Simulation summary

| Formula | Symmetry | System | Theory | Remark | Result |
|---|---|---|---|---|---|
| Co3CuAl2 | P4mm | - | DFT (PBEsol) | - | magnetic moment 0.4 μB/atom |
| NbHf₃CN₃ | Pmm2, orthorhombic | - | PET-OMAD-S (machine-learned potential) | - | VRH shear modulus G 159.0 GPa; E_VRH 397.6 GPa; Poisson's ratio (Voigt–Reuss–Hill average) 0.250; polycrystalline longitudinal sound velocity 6.185 km/s; transverse elastic wave velocity in the polycrystal 3.571 km/s; Debye temperature from elastic constants 525.1 K |
| Cs2SrF4 | I4/mmm | +1% biaxial strain in the (001) plane | PET-OMAD-S+D3(BJ) (machine-learned potential) | without LO-TO splitting | top zone-centre optical mode 363 1/cm |
| ordered Rb₀.₅K₀.₅Se₀.₅S₀.₅ | P3m1, trigonal | - | DFT (PBEsol) | - | long-wavelength refractive index n_∞ averaged over polarisation directions 1.874 |
| Ga₂BaSe₂Te₂ | Cccm, orthorhombic | - | PET-OMAD-S (machine-learned potential) | - | VRH shear modulus G 14.95 GPa; E_VRH 37.46 GPa; Poisson's ratio (Voigt–Reuss–Hill average) 0.253; polycrystalline longitudinal sound velocity 2.948 km/s; transverse elastic wave velocity in the polycrystal 1.695 km/s; Debye temperature from elastic constants 177.5 K |
| ordered Sc₀.₄In₀.₄Ga₀.₂N | R3̄m, rhombohedral | - | r2SCAN meta-GGA | doubtful | CBM effective mass 0.51 m_0 |
| V₂TaS₆ | R3̄, rhombohedral | - | rVV10 | without LO-TO splitting | top zone-centre optical mode 360 1/cm |
| LiAgTe | P-6m2 | - | DFT (PBEsol) | - | cell volume per atom 25 A^3/atom |